Calculated properties

## L12 HfIr3
r2SCAN results
remark: without LO-TO splitting
highest Γ-point phonon frequency: 175 cm^-1